DFT results

C3 Cr1 Hf2 (#194) by r2SCAN meta-GGA => shear modulus 167 GPa, Young's modulus E 405 GPa